r²SCAN run on amorphous phase of In-Ga-Zn-O with 5:1:6 cation stoichiometry, O atom (bonded to 2 Ga and 1 Zn; 1.93 Å from the defect) at interstitial H (charge -1; as a hydroxyl; nearest metals Zn at 2.6 Å, In at 2.7 Å, Ga at 2.8 Å, In at 2.9 Å and In at 2.9 Å) (remark: not checked against measurements; a learned potential made the glass; it may ionize in a larger cell; metals trap two of the electrons, and in HSE06 such forms are almost never as stable as charge +1; without the cell's charged background, about 0.2 eV higher per unit of positive charge; with the core hole its sign may differ) finished: initial-state O 1s core-level binding energy shift relative to the O average in the defect-free film = 0.64 eV, O 1s binding energy shift without final-state effects, relative to the same atom in the absence of the defect = 0.24 eV
r²SCAN run on amorphous In-Ga oxide (In:Ga = 1:5), O atom (bonded to 3 Ga; 2.94 Å from the defect) at interstitial H (charge -1; as H on metal; nearest metals Ga at 1.9 Å, In at 1.9 Å, Ga at 3.0 Å, Ga at 3.2 Å and Ga at 3.5 Å) (remark: not checked against measurements; a learned potential made the glass; usually not the lowest form at this charge; without the cell's charged background, about 0.2 eV higher per unit of positive charge; with the core hole its sign may differ) finished: initial-state O 1s core-level binding energy shift relative to the O average in the defect-free film = 0.02 eV, O 1s binding energy shift without final-state effects, relative to the same atom in the absence of the defect = -0.16 eV
r²SCAN run on amorphous indium gallium oxide with an atomic In:Ga ratio of 1:2, O atom (bonded to 3 Ga; 3.18 Å from the defect) at an O vacancy holding one H (charge -1; as H on metal; the missing O was bonded to 2 In and 1 Ga; nearest metals In at 1.9 Å, In at 1.9 Å, Ga at 1.9 Å, In at 3.3 Å and Ga at 3.5 Å) (remark: not checked against measurements; a learned potential made the glass; metals trap two of the electrons, and in HSE06 such forms are almost never as stable as charge +1; without the cell's charged background, about 0.2 eV higher per unit of positive charge; with the core hole its sign may differ) finished: initial-state O 1s core-level binding energy shift relative to the O average in the defect-free film = 0.01 eV, O 1s binding energy shift without final-state effects, relative to the same atom in the absence of the defect = -0.10 eV
r²SCAN run on amorphous indium zinc oxide with an atomic In:Zn ratio of 2:1, O atom (bonded to 4 In; 3.58 Å from the defect) at an O vacancy with one H 2.5 Å away (charge -1; as H on metal; the missing O was bonded to 4 In; the metals nearest to the vacant site are In at 1.6 Å, In at 1.9 Å, In at 2.4 Å, In at 2.6 Å and Zn at 3.6 Å) (remark: not checked against measurements; a learned potential made the glass; it may ionize in a larger cell; metals trap two of the electrons, and in HSE06 such forms are almost never as stable as charge +1; without the cell's charged background, about 0.2 eV higher per unit of positive charge; with the core hole its sign may differ) finished: initial-state O 1s core-level binding energy shift relative to the O average in the defect-free film = 0.41 eV, O 1s binding energy shift without final-state effects, relative to the same atom in the absence of the defect = 0.11 eV
r²SCAN run on amorphous In2O3, O atom (bonded to 4 In; to 3 In without the defect; 2.64 Å from the defect) at interstitial H (charge -1; as H on metal; nearest metals In at 2.0 Å, In at 2.1 Å, In at 2.4 Å, In at 2.8 Å and In at 3.3 Å) (remark: not checked against measurements; a learned potential made the glass; usually not the lowest form at this charge; without the cell's charged background, about 0.2 eV higher per unit of positive charge; with the core hole its sign may differ) finished: initial-state O 1s core-level binding energy shift relative to the O average in the defect-free film = 0.17 eV, O 1s binding energy shift without final-state effects, relative to the same atom in the absence of the defect = 0.13 eV
r²SCAN run on amorphous phase of In-Ga-Zn-O with 2:1:3 cation stoichiometry, O atom (bonded to 1 In and 3 Zn; 2.84 Å from the defect) at an O vacancy holding one H (charge -1; as H on metal; the missing O was bonded to 2 In and 2 Zn; nearest metals Zn at 1.5 Å, In at 1.7 Å, Zn at 2.1 Å, In at 2.5 Å and In at 3.5 Å) (remark: not checked against measurements; a learned potential made the glass; it may ionize in a larger cell; metals trap two of the electrons, and in HSE06 such forms are almost never as stable as charge +1; without the cell's charged background, about 0.2 eV higher per unit of positive charge; with the core hole its sign may differ) finished: initial-state O 1s core-level binding energy shift relative to the O average in the defect-free film = 0.20 eV, O 1s binding energy shift without final-state effects, relative to the same atom in the absence of the defect = -0.21 eV
r²SCAN run on amorphous In-Ga oxide (In:Ga = 3:1), O atom (bonded to 4 In; 1.86 Å from the defect) at an O vacancy (charge +2; the missing O was bonded to 3 In and 1 Ga; nearest metals In at 2.0 Å, In at 2.0 Å, Ga at 2.2 Å, In at 2.6 Å and Ga at 3.7 Å) (remark: not checked against measurements; a learned potential made the glass; without the cell's charged background, about 0.2 eV higher per unit of positive charge; with the core hole its sign may differ) finished: initial-state O 1s core-level binding energy shift relative to the O average in the defect-free film = 0.46 eV, O 1s binding energy shift without final-state effects, relative to the same atom in the absence of the defect = -0.05 eV
r²SCAN run on amorphous phase of In-Ga-Zn-O with 10:1:1 cation stoichiometry, O atom (bonded to 2 In and 1 Zn; to 3 In and 1 Zn without the defect; 3.02 Å from the defect) at interstitial H (charge -1; as a hydroxyl; nearest metals In at 2.6 Å, In at 2.6 Å, In at 2.7 Å, In at 2.8 Å and In at 3.1 Å) (remark: not checked against measurements; a learned potential made the glass; it may ionize in a larger cell; metals trap two of the electrons, and in HSE06 such forms are almost never as stable as charge +1; without the cell's charged background, about 0.2 eV higher per unit of positive charge; with the core hole its sign may differ) finished: initial-state O 1s core-level binding energy shift relative to the O average in the defect-free film = 0.04 eV, O 1s binding energy shift without final-state effects, relative to the same atom in the absence of the defect = -0.42 eV
r²SCAN run on amorphous In-Ga-Zn oxide (In:Ga:Zn = 1:3:2), O atom (bonded to 2 In and 1 Ga; 3.22 Å from the defect) at an O vacancy with one H 2.5 Å away (charge -1; as H on metal; the missing O was bonded to 2 In, 1 Ga and 1 Zn; the metals nearest to the vacant site are In at 1.8 Å, In at 1.9 Å, Ga at 2.3 Å, Zn at 2.5 Å and Zn at 3.7 Å) (remark: not checked against measurements; a learned potential made the glass; metals trap two of the electrons, and in HSE06 such forms are almost never as stable as charge +1; without the cell's charged background, about 0.2 eV higher per unit of positive charge; with the core hole its sign may differ) finished: initial-state O 1s core-level binding energy shift relative to the O average in the defect-free film = 0.15 eV, O 1s binding energy shift without final-state effects, relative to the same atom in the absence of the defect = -0.05 eV
r²SCAN run on amorphous In-Ga-Zn oxide (In:Ga:Zn = 1:3:6), O atom (bonded to 1 In, 1 Ga and 2 Zn; 3.97 Å from the defect) at interstitial H (charge -1; as H on metal; nearest metals Zn at 1.6 Å, Zn at 1.8 Å, Zn at 2.6 Å, Ga at 2.9 Å and Ga at 3.4 Å) (remark: not checked against measurements; a learned potential made the glass; usually not the lowest form at this charge; includes a lasting rearrangement of the glass; without the cell's charged background, about 0.2 eV higher per unit of positive charge; with the core hole its sign may differ) finished: initial-state O 1s core-level binding energy shift relative to the O average in the defect-free film = 0.36 eV, O 1s binding energy shift without final-state effects, relative to the same atom in the absence of the defect = -0.05 eV
r²SCAN run on amorphous indium zinc oxide with an atomic In:Zn ratio of 1:3, O atom (bonded to 1 In and 3 Zn; to 1 In and 2 Zn without the defect; 2.96 Å from the defect) at an O vacancy holding one H (charge +1; as H on metal; the missing O was bonded to 4 Zn; nearest metals Zn at 1.9 Å, Zn at 2.0 Å, Zn at 2.0 Å, Zn at 3.0 Å and Zn at 3.5 Å) (remark: not checked against measurements; a learned potential made the glass; without the cell's charged background, about 0.2 eV higher per unit of positive charge; with the core hole its sign may differ) finished: initial-state O 1s core-level binding energy shift relative to the O average in the defect-free film = 0.06 eV, O 1s binding energy shift without final-state effects, relative to the same atom in the absence of the defect = 0.30 eV
r²SCAN run on amorphous gallium zinc oxide with an atomic Ga:Zn ratio of 1:5, O atom (bonded to 4 Zn; 2.61 Å from the defect) at interstitial H (charge -1; as H on metal; nearest metals Zn at 1.6 Å, Zn at 1.8 Å, Zn at 3.1 Å, Zn at 3.2 Å and Ga at 3.3 Å) (remark: not checked against measurements; a learned potential made the glass; usually not the lowest form at this charge; without the cell's charged background, about 0.2 eV higher per unit of positive charge; with the core hole its sign may differ) finished: initial-state O 1s core-level binding energy shift relative to the O average in the defect-free film = -0.61 eV, O 1s binding energy shift without final-state effects, relative to the same atom in the absence of the defect = -0.37 eV